Simulation summary

DFT-PBEsol predicts that a 2D sheet of stannous selenide (SnSe) (strained +3% along both in-plane axes) has a lowest zone-center optical phonon frequency (negative if imaginary) of 40.43 1/cm.
DFT-PBEsol predicts that hexagonal La-Ru-Ni-Sn compound La3Ru2NiSn3 (P-62m) has a lowest zone-center optical phonon frequency (negative if imaginary) of 65.84 1/cm.